DFT results

According to DFT-PBEsol, AlBP₂ (R3m) (same cell size and shape as AlBAs₂) has an incompressibility of 60 GPa. At the PET-OMat-S (machine-learned potential) level, NiReSn (F4̄3m) shows an incompressibility of 149 GPa. At the PET-OMat-S (machine-learned potential) level, Al₆CoPtRu₄ (P4/mmm) shows an incompressibility of 188 GPa. According to PET-OMat-S (machine-learned potential), FeNi₂Pt (P4/mmm) has an incompressibility of 163 GPa. At the SevenNet-0 (machine-learned potential) level, Al₂Ba₃O₆ (I4/mmm) shows an incompressibility of 99 GPa. At the PET-OMat-S (machine-learned potential) level, Cu₄Ru₃ (R3m) shows an incompressibility of 189 GPa. According to Stillinger-Weber (force field), ordered HgS₀.₆Se₀.₄ (Cm) has an incompressibility of 61 GPa. At the MACE-MPA-0 (machine-learned potential) level, AlIn₃P₂Sb₂ (P4̄m2) shows an incompressibility of 56 GPa. At the MACE-MPA-0 (machine-learned potential) level, As₂BiSc₃ (P6₃/mmc) shows an incompressibility of 76 GPa. At the BEEF-vdW level, LaInHgTe3 (Cmcm) shows an incompressibility of 18 GPa. At the MACE-MPA-0 (machine-learned potential) level, Cd3PbTe4 (Pm-3m) shows an incompressibility of 41 GPa. According to DFT-PBEsol, NbRu₂Ti₃ (P4/mmm) has an incompressibility of 194 GPa.